DFT results

MACE-MPA-0 (machine-learned potential) run on HfNb3 [P2/m] finished: lowest optical phonon frequency at Γ (imaginary shown as negative) = 66.86 cm-1
LDA run on NiPdCoMn [No. 47], under biaxial strain of -3% in the (100) plane finished: density of electronic states g(E) within roughly 0.2 eV on either side of the Fermi level = 1.487 states/eV per atom, mean Fermi speed = 2.148 10⁵ m/s, degree of spin polarisation around EF = -6.28 %, maximum spin magnetic moment on a single atom = 3.013 μB